Computed values

HSE06 predicts that a neutral Ga vacancy (12-fold site) in ZrMnGa5 [P4/mmm] (28-atom cell, from the pure elements) (remark: doubtful: it includes the strain energy of another functional's geometry) has an energy of formation of 0.47 eV.
r²SCAN gives a neutral Sb vacancy (4-fold site) in Nb4Co5Sb5 [I-4] (28-atom cell, from the pure elements) an energy of formation of 5.57 eV.